Calculated properties

Task: estimate the PBEsol result for randomly placed interstitial C atoms in Ta [Im-3m] (12.0 per 100 lattice sites).
Answer: density of states at the Fermi level 0.91 states/(eV atom)

Q: What does PBEsol on rescaled r²SCAN geometries give for a suspended (112)-oriented film, 0.65 nm in thickness, of tantalum phosphide [I41md] (Ta-terminated upper face, dissimilar lower face, 6 atomic layers) (remark: functionals differ widely on its moments)?
A: The density of states at the Fermi level is 0.800 states/(eV atom).

Task: estimate the PBEsol result for a free-standing 0.74 nm thick (11-20) film of Co [P63/mmc] (6 atomic layers).
Answer: density of states at the Fermi level 0.912 states/(eV atom)

Q: What does PBEsol give for a-Co65Al35 (melt-quenched, begun with parallel moments) (remark: one sample is partly crystalline; a learned potential made the glass)?
A: The density of states at the Fermi level is 1.1 states/(eV atom).